With PET-MAD-S 1.6 (machine-learned potential), we obtain for TaNbPd12Zn2 [I4/mmm] a shear modulus (Hill average) of 74.26 GPa, a Young's modulus (Hill average) of 192.6 GPa, a highest zone-centre vibration of the computed cell of 233.9 cm⁻¹, an energy of mixing from TaPd6Zn and NbPd6Zn in the P4/mmm structure of 1.902 meV/atom, a Poisson's ratio (Hill average) of 0.297 and a longitudinal speed of sound in a polycrystal of 4.687 km/s.
With MS1, we obtain for a (100)-oriented surface of Ba1 Cu1 Ir1 [C2/m] (15.9 Å film) a density of states within about 0.2 eV of the Fermi level of 0.464 states/eV per atom.
With DFT-PBEsol, we obtain for Co4 Ni1 Ru5 [P4/m] a density of 11.27 g/cm³, a mean distance to the nearest neighbour of 2.536 Å, a lattice constant a of 5.734 Å, a lattice constant c of 3.584 Å and a mean distance from Ru to its 8 nearest neighbours of 2.548 Å.
With r2SCAN+SOC, we obtain for a (010)-oriented surface of F3 Ge1 K1 [P21/m] (11.2 Å film) an electron affinity of 1.49 eV.